DFT results

r2SCAN meta-GGA predicts that a two-dimensional crystal of PbSe (+1% uniaxial strain in its plane, at right angles to a shortest lattice vector) has a CBM effective mass of 0.14 m0.
DFT (PBEsol) gives cubic BaTiO3 (space group Pm-3m) a CBM effective mass of 0.57 m0. As measured, BaTiO3 (P4mm) has an electron mass of 6.5 m_e.
r2SCAN meta-GGA predicts that tetragonal SrAl2ZrO6 (space group P4/mmm, No. 123) (at 6 GPa) has a CBM effective mass of 0.63 m0.
DFT (PBE) predicts that tetragonal K3Na2Br5 (space group I4/mmm, No. 139) has a CBM effective mass of 0.38 m0.
rSCAN predicts that orthorhombic YScAlN3 (space group Imm2, No. 44) (remark: doubtful) has a CBM effective mass of 0.33 m0.
GFN1-xTB (tight binding) gives h-BN (+2% uniaxial strain along [1-100]) a CBM effective mass of 0.72 m0.
GLLB-SC gives tetragonal ZrSi5N8 (space group I-4, No. 82) a CBM effective mass of 0.47 m0.
SCAN predicts that 24R-SiC has a CBM effective mass of 0.46 m0. In experiments on SiC (phase not stated), the electron mass is 0.6 m_e.
r2SCAN meta-GGA gives tetragonal BaGa2ZrO6 (space group P4/mmm, No. 123) (on the lattice of BaAl2ZrO6) a CBM effective mass of 0.63 m0.
PBE+rVV10L+U gives orthorhombic WMoO6 (space group Pmm2, No. 25) (+1.5% uniaxial strain along [001]) (remark: doubtful) a CBM effective mass of 0.26 m0.
r²SCAN+rVV10 predicts that monoclinic SiPS3 (space group Pc, No. 7) has a CBM effective mass of 0.69 m0.
PW91 gives a sheet of GeBi2Te4 (+2% uniaxial strain along a shortest lattice vector, other dimensions held) a CBM effective mass of 0.12 m0.
DFT (PBEsol) predicts that Zn2SnGeO6 (space group R3) (-1.6% biaxial strain in the (0001) plane) has a CBM effective mass of 0.21 m0.
r2SCAN meta-GGA predicts that monoclinic SnSi3O8 (space group P2/m, No. 10) (+1.5% uniaxial strain along [001], other dimensions held) has a CBM effective mass of 0.44 m0.
DFT (PBEsol) predicts that tetragonal BaZrO3 (space group I4/mcm, No. 140) (on the lattice of SrZrO3) has a CBM effective mass of 0.51 m0.
DFT (PBEsol) predicts that a two-dimensional crystal of MgAl2H8 has a CBM effective mass of 0.40 m0.